According to PBEsol, Ru8Ag (space group I4/mmm) has a density of states within about 0.2 eV of the Fermi level of 0.898 states/eV per atom.